Simulation summary

Compound	Space group	System	Method	Result
Y2NS	R-3m	(10-14) surface	r2SCAN	work function Φ 2.03 eV
ZrSe2S	P21/m	-	r2SCAN+rVV10	magnetic moment 0.00 μB/atom